Simulation summary

Crystal	Method	Breaking Rh-F bond distance at the TS [angstrom]	Magnitude of the TS imaginary frequency with the slab atoms held fixed [cm^-1]	Transition-state net Bader charge of the adsorbate [e]	ZPE difference between transition state and initial state [eV]
the reaction RhH(PF3)* → RhH* + PF3* on Rh(111)	rev-vdW-DF2	2.64	95	0.03	-0.06